{"compound": "In2GaP3", "space_group": "I-4m2", "system": "O substituting for P (next to 4 In), 1 in 15", "method": "PBEsol", "ΔE_sub [eV]": -1.22}
{"compound": "RuNiCo2Si8", "space_group": "Pmm2, #25", "method": "PBE", "theoretical energy gap [eV]": 0.00}
{"compound": "tistarite (titanium(III) oxide)", "system": "(0001) facet, 4.6 Å thick film", "method": "WC", "E_vac − E_F [eV]": 3.15, "measured": "Ti2O3 (R-3c): work function = 3.9 eV (single crystal, (10-12) face, UHV cleaved)"}
{"compound": "ordered Ga0.8Al0.2P(11-20)", "space_group": "R3m, #160", "system": "5.8 Å thick film", "method": "vdW-DF-cx", "electron affinity χ [eV]": 4.98}
{"compound": "Bi2MnSe2Te2", "space_group": "R-3m, #166", "method": "PBE+D3(BJ)", "electron effective mass m* [m₀]": 0.12}
{"compound": "W2NbSiGe5(010)", "space_group": "Cm, #8", "system": "4.7 Å thick film", "method": "PBE", "DOS within ~0.2 eV of E_F [states/eV per atom]": 0.616}
{"compound": "Ag3Cu3Sn2", "space_group": "Pmm2", "system": "neutral Ag vacancy (site 2 of 2), under -0.75% of biaxial strain in the (100) plane (on the ordered crystal's own axes), 32-atom cell, from the pure elements", "method": "r²SCAN", "remark": "doubtful: it includes the strain energy of another functional's geometry", "formation energy [eV]": -0.40}
{"compound": "B3 aluminum arsenide", "method": "GFN1-xTB (tight binding)", "shear modulus (VRH average) [GPa]": 27.48, "Young's modulus (Voigt–Reuss–Hill average) [GPa]": 72.47, "elastic stiffness c11 [GPa]": 89.65, "elastic stiffness c12 [GPa]": 55.20, "elastic stiffness c44 [GPa]": 37.58, "Hill-averaged Poisson ratio": 0.319, "measured": "shear modulus = 42.4 GPa, Young's modulus = 116 GPa, C11 = 119 GPa (zincblende, 298 K), C12 = 57.5 GPa (zincblende), C44 = 57.2 GPa (zinc blende, 300 K), Poisson's ratio = 0.27"}
{"compound": "Zn2GeO4", "space_group": "I-42d", "system": "neutral Ge vacancy, 28-atom cell", "method": "PBEsol", "theoretical maximum bandgap in the neighbourhood of the Fermi energy [eV]": 1.345, "theoretical energy of the lowest unoccupied state relative to the highest occupied state [eV]": 0.105, "measured": "undoped Zn2GeO4 (R-3): band gap = 4.68 eV"}
{"compound": "Ca2CuO3", "system": "(001) film, about 12 Å thick, with Sr for the outermost Ca", "method": "r²SCAN", "E_vac − E_F [eV]": 1.97}
{"compound": "Al4Ni3(001)", "space_group": "C2/m, #12", "system": "13.6 Å thick film", "method": "vdW-DF-cx", "remark": "doubtful", "DOS within ~0.2 eV of E_F [states/eV per atom]": 0.510}
{"compound": "baddeleyite-type NbNO(010)", "system": "10.0 Å thick film", "method": "PBEsol", "IP [eV]": 3.11}
{"compound": "ordered Sn0.125Si0.375Ge0.5", "space_group": "P3m1, #156", "method": "PBE", "DOS within ~0.4 eV of E_F [states/eV per atom]": 0.098}
{"compound": "Hf2TiCN2", "space_group": "P-3m1", "method": "PBE", "unit cell dimension a [Å]": 3.185, "lattice parameter c [Å]": 7.725, "crystallographic density D_x [g cm⁻³]": 10.88, "mean distance to the closest neighbouring atom [Å]": 2.233, "min. internuclear distance [Å]": 2.195}
{"compound": "K2ReI6 (potassium hexaiodorhenate)", "space_group": "Fm-3m, #225", "method": "RPBE", "magnetization M [μB/atom]": 0.33}
{"compound": "Ga2SiTe", "space_group": "P3m1", "method": "PBE", "unit cell dimension a [Å]": 4.200, "lattice parameter c [Å]": 7.031, "crystallographic density D_x [g cm⁻³]": 4.563, "mean distance to the closest neighbouring atom [Å]": 2.520, "min. internuclear distance [Å]": 2.435}